{"compound": "MgScCu₂Ag₂ intermetallic", "space_group": "Imm2, no. 44", "method": "PET-OMat-S (machine-learned potential)", "ΔHf [eV atom⁻¹]": -0.1}
{"compound": "niobium molybdenum nickel silicide (NbMoNi₄Si₆)", "space_group": "Pm, no. 6", "method": "HSE", "V/N [Å³/atom]": 14}
{"compound": "Sc2Ti3Ir", "space_group": "R-3m", "method": "GGA-PBEsol", "V/N [Å³/atom]": 18}
{"compound": "Pb5Se4Te", "space_group": "R-3m", "system": "at 4 GPa", "method": "GFN1-xTB (tight binding)", "V/N [Å³/atom]": 26}
{"compound": "ZrPdAuZn intermetallic", "space_group": "F4̄3m, no. 216", "method": "MACE-MPA-0 (machine-learned potential)", "V/N [Å³/atom]": 18}
{"compound": "ScIn2AlN4", "space_group": "P2/m", "method": "MACE-MPA-0 (machine-learned potential)", "remark": "without LO-TO splitting", "highest optical phonon frequency at Γ [cm^-1]": 571}
{"compound": "GaInSe₂Te₂Zn", "space_group": "C2, no. 5", "method": "PBE0", "GH [GPa]": 19.55, "Young's modulus (Voigt–Reuss–Hill average) [GPa]": 49.14, "maximum zone-centre vibrational frequency of the computational cell [cm^-1]": 229.1, "ZnIn₂Te₂Se₂–ZnGa₂Te₂Se₂ mixing energy (C2 endmembers as reference) [meV per atom]": 7.586, "isotropic Poisson ratio (VRH)": 0.256, "isotropic aggregate VP [km s⁻¹]": 3.335}
{"compound": "Y₂ZnIn intermetallic", "space_group": "Fm3̄m, no. 225", "system": "+1.5% biaxial (110) strain at constant perpendicular cell length", "method": "CHGNet 0.3.0 (machine-learned potential)", "E_strain [meV per atom]": 3.809, "mean in-plane stress σ∥ (positive = tensile) [GPa]": 1.517}